Simulation summary

At the mBJ level, ordered P2Se0.5S2.5 (space group C2221, orthorhombic) shows a theoretical minimum direct gap minus fundamental gap with the modified Becke–Johnson potential of 0.00 eV.
According to mBJ, CsMoTc2As3 (space group P21/m, monoclinic) has a theoretical minimum direct gap minus fundamental gap with the modified Becke–Johnson potential of 0.14 eV.
At the mBJ level, LiBO2 (space group Pna21, orthorhombic) shows a theoretical minimum direct gap minus fundamental gap with the modified Becke–Johnson potential of 0.26 eV.
According to mBJ, ordered CaIn0.5Ga1.5P2 (space group P3m1, trigonal) has a theoretical minimum direct gap minus fundamental gap with the modified Becke–Johnson potential of 0.97 eV.
According to mBJ, CsAcHgTe3 (space group Cmcm) has a theoretical minimum direct gap minus fundamental gap with the modified Becke–Johnson potential of 0.00 eV.
According to mBJ, ZnSnN2 (space group Pm, monoclinic) has a theoretical minimum direct gap minus fundamental gap with the modified Becke–Johnson potential of 0.00 eV.
At the mBJ level, AuNbI6 (space group P-31c, trigonal) shows a theoretical minimum direct gap minus fundamental gap with the modified Becke–Johnson potential of 0.05 eV.
According to mBJ, K2PtI6 (space group P4/mnc, tetragonal) has a theoretical minimum direct gap minus fundamental gap with the modified Becke–Johnson potential of 0.02 eV.
According to mBJ, Ta4Co5As5 (space group I-4) has a theoretical minimum direct gap minus fundamental gap with the modified Becke–Johnson potential of 0.03 eV.
At the mBJ level, BPSe3 (space group P213) shows a theoretical minimum direct gap minus fundamental gap with the modified Becke–Johnson potential of 0.00 eV.
At the mBJ level, orthorhombic CsPbBr3 (space group Pnma, orthorhombic) shows a theoretical minimum direct gap minus fundamental gap with the modified Becke–Johnson potential of 0.10 eV.
According to mBJ, chalcopyrite AgAlTe2 has a theoretical minimum direct gap minus fundamental gap with the modified Becke–Johnson potential of 0.00 eV.